Calculated properties

At the r²SCAN level, Y₃MnB₇ in Cmcm shows a crystallographic density Dx of 5.23 g/cm^3, an energy above the lowest-energy combination of other phases of -13 meV per atom, a cohesive energy Ec of 5.99 eV/atom and a N(EF) of 0.20 per eV per atom.